DFT results

When an In atom (bonded to 5 O; to 6 O without the defect; 2.50 Å from the defect) at an O vacancy (charge 0; the missing O was bonded to 2 In, 1 Ga and 1 Zn; nearest metals Ga at 1.4 Å, Zn at 1.6 Å, In at 2.5 Å, In at 2.9 Å and Ga at 3.1 Å) in reduced-density amorphous InGaZnO₄ (ρ = 5.53 g cm⁻³) is calculated with r²SCAN (remark: not checked against measurements; a learned potential made the glass; with the core hole its sign may differ), the initial-state In 1s binding-energy shift (relative to its element's mean in the defect-free film) is 0.28 eV and the initial-state In 1s binding-energy shift (relative to the same atom without the defect) is 0.10 eV. We ran PW6B95-D3(BJ)//ωB97X-D3(BJ) on the gas-phase reaction MoCl₅ + HI → MoCl₄I + HCl (remark: the same calculation in ωB97M-V missed its lab check on transition metals' reaction enthalpies) and found that its reaction enthalpy at 298 K is -16.2 kJ/mol.